{"compound": "orthorhombic MgO3V", "space_group": "Cmcm", "system": "transition: Curie", "method": "HSE06 fit to orders", "HSE06 Weiss constant from a fit to ordered spin states [K]": 8}